Simulation summary

According to transition-state theory on rev-vdW-DF2 with r2SCAN+rVV10's prefactor, a single Ir adatom on bare β-Si3N4(0001) (remark: the same calculation in r2SCAN+rVV10 missed its lab check on barriers; the surface is metastable, as it has a lower form) has a hopping rate per path in the easiest direction at 25 °C of 1.9e-32 s⁻¹, a hopping rate per path in the easiest direction at 100 °C of 1.6e-23 s⁻¹, a hopping rate per path in the easiest direction at 250 °C of 2.2e-13 s⁻¹ and a hopping rate per path in the easiest direction at 400 °C of 9.5e-08 s⁻¹.

At the r2SCAN with HSE06 band edges level, interstitial Cr in Si2ON2 (space group Cmc21) (remark: a lower state may be missing; less sure for a partly filled d or f shell; the host's gap may be too narrow) shows an ε(1+/1-) − Ev of 5.13 eV, an Ec − ε(1+/1-) of 1.48 eV, an ε(1-/2-) − Ev of 5.76 eV and an Ec − ε(1-/2-) of 0.86 eV.